According to LC-ωPBE-D3(BJ)/SMD//B3LYP-D4, the aqueous Ti(OH)2F-OTi(OH)3 + HF reaction (Ti–O cleavage, TiO2 cluster model) (explicit solvation by 3 extra H2O, etchant conc. 1 M, alternate mechanism to the lowest found, via initial addition of the new ligand to the metal) (remark: this method missed its lab check; the metal has fewer neighbors than in many solids, so may react far more easily than its film; the metal may hold too few waters; ωB97M-V's barriers on metals are below measured ones; forms with a further bridge, which can be much lower, were left out) has a ΔG‡(25 °C, largest rise from reactants or any earlier minimum) of 34.0 kJ mol⁻¹.
At the PBE0-D3(BJ)/SMD//B3LYP-D4 level, Ge-Si bond breaking by NH2O⁻(aq) in SiGe modeled as a Ge(SiH3)3-SiH3 cluster (extra explicit H2O: 3, etchant: 1 mol/L, pathway: direct, no adduct) (remark: this method missed its lab check; rough, as its top isn't a saddle; ωB97M-V's barriers for Ge and SiGe are far above those from measured etch rates) shows a ΔG‡(25 °C, largest rise from reactants or any earlier minimum) of 152.2 kJ mol⁻¹ and a log10(k_Eyring/s⁻¹) per bond at 25 °C with 1 mol/L etchant of -13.9.
At the ωB97M-V/C-PCM//B3LYP-D4 level, the aqueous cleavage of the Ge-Ge bond of GeH3-GeH3 (a cluster model of germanium) by water (helped by H3PO4) (explicit solvation by 3 further H2O, 1 mol dm⁻³ etchant, direct mechanism involving no adduct, as an alternative to the lowest route found) (remark: this method missed its lab check; ωB97M-V's barriers for Ge and SiGe are far above those from measured etch rates) shows a ΔG‡(25 °C, largest rise from reactants or any earlier minimum) of 196.5 kJ mol⁻¹.
According to LC-ωPBE-D3(BJ)/SMD//B3LYP-D4, the oxidative reaction of H2O2 with the Si–H bond of the silicon model cluster SiH(SiH3)2–H in aqueous medium (1 additional explicit water molecule(s), etchant 1 mol/L, stepwise oxidation) (remark: this method missed its lab check) has a ΔG‡(25 °C, largest rise from reactants or any earlier minimum) of 174.5 kJ mol⁻¹ and a log10(k_Eyring/s⁻¹) per bond at 25 °C with 1 mol/L etchant of -17.8.
At the ωB97M-V/SMD//B3LYP-D4 level, Si–N hydrolysis at SiF2-NH in cyclic SiF2NH(SiH2NH)3 (silicon nitride cluster model, aq, H3PO4-assisted) (extra explicit waters: 3, etchant: 1 M, mechanism: associative) (remark: this method missed its lab check; ωB97M-V's Si-N barriers are far below those from measured etch rates) shows a ΔG‡(25 °C, largest rise from reactants or any earlier minimum) of 80.3 kJ mol⁻¹, a log10(k_Eyring/s⁻¹) per bond at 25 °C with 1 mol/L etchant of -1.3 and a decimal logarithm of the second-order Eyring rate coefficient per bond in dm³ mol⁻¹ s⁻¹ at 25 °C and infinite dilution of 6.2.
According to PBE0-D3(BJ)/SMD//B3LYP-D4, the aqueous cleavage of the Ti-N bond of Ti(OH)3-NHTi(OH)3 (a cluster model of the oxidised surface of a nitride of Ti) by two HF (3 extra explicit H2O, [preassociated etchant] = 1 M, via initial coordination of the entering group to the metal) (remark: this method missed its lab check; the metal has fewer neighbors than in many solids, so may react far more easily than its film; the metal may hold too few waters; ωB97M-V's barriers on metals are below measured ones; forms with a further bridge, which can be much lower, were left out) has a ΔG‡(25 °C, largest rise from reactants or any earlier minimum) of 33.8 kJ mol⁻¹ and a common logarithm of the transition-state theory (TST) rate per bond per second with 1 molar pre-associated etchant at 25 °C of 6.9.
According to PBE0-D3(BJ)/SMD//B3LYP-D4, the Ge–O bond-breaking reaction in aqueous OH⁻ etching of SiGe oxide, modeled by the Ge(OH)F2-OSiH3 cluster (3 added explicit waters, c(etchant) = 1 mol/L, associative path instead of the lowest path located) (remark: this method missed its lab check) has a ΔG‡(25 °C, largest rise from reactants or any earlier minimum) of 54.2 kJ mol⁻¹.
At the PBE0-D3(BJ)/SMD//B3LYP-D4 level, the aqueous cleavage of the Ge-H bond of Ge(GeH3)3-H (a cluster model of germanium) by HF2⁻ with NH4⁺ (3 further explicit waters, etchant at 1 mol/L, its parts already together, direct path with no adduct) (remark: this method missed its lab check; ωB97M-V's barriers for Ge and SiGe are far above those from measured etch rates) shows a ΔG‡(25 °C, largest rise from reactants or any earlier minimum) of 132.7 kJ mol⁻¹ and a common logarithm of the transition-state theory (TST) rate per bond per second with 1 molar pre-associated etchant at 25 °C of -10.5.
According to ωB97M-V/C-PCM//B3LYP-D4, Sn-O bond breaking by OH⁻(aq) in SnO2 modeled as a SnF3-OSn(OH)3 cluster (hydrolysis in 1 M etchant with 3 extra explicit solvent waters) (remark: this method missed its lab check; the metal has fewer neighbors than in many solids, so may react far more easily than its film; the metal may hold too few waters; ωB97M-V's barriers on metals are below measured ones; forms with a further bridge, which can be much lower, were left out) has a ΔG‡(25 °C, largest rise from reactants or any earlier minimum) of 76.6 kJ mol⁻¹ and a log10(k_Eyring/s⁻¹) per bond at 25 °C with 1 mol/L etchant of -0.6.
At the DLPNO-CCSD(T)/CBS//B3LYP-D4 plus ωB97M-V/SMD solvation level, the breaking of the silicon-silicon bond in Si(OH)3-SiH2F (a molecular model of silicon) by the F⁻ ion in water (extra explicit waters: 3, etchant: 1 M, mechanism: associative) (remark: this method missed its lab check) shows a ΔG‡(25 °C, largest rise from reactants or any earlier minimum) of 52.1 kJ mol⁻¹ and a log10(k_Eyring/s⁻¹) per bond at 25 °C with 1 mol/L etchant of 3.7.
According to ωB97M-V/C-PCM//B3LYP-D4, Si–Si bond scission by HF2⁻ in water for the silicon model cluster SiH2(SiH3)–SiH3 (1 additional explicit water molecule(s), etchant 1 mol/L, associative pathway) (remark: this method missed its lab check; with so few waters the barrier may be far off) has a ΔG‡(25 °C, largest rise from reactants or any earlier minimum) of 105.7 kJ mol⁻¹ and a log10(k_Eyring/s⁻¹) per bond at 25 °C with 1 mol/L etchant of -5.7.
At the r2SCAN-D4/SMD//B3LYP-D4 level, Si–Si bond scission by OH⁻ in water for the silicon model cluster SiH2(SiH3)–SiH3 (extra explicit waters: 2, etchant: 1 M, mechanism: associative) (remark: this method missed its lab check) shows a ΔG‡(25 °C, largest rise from reactants or any earlier minimum) of 41.1 kJ mol⁻¹ and a log10(k_Eyring/s⁻¹) per bond at 25 °C with 1 mol/L etchant of 5.6.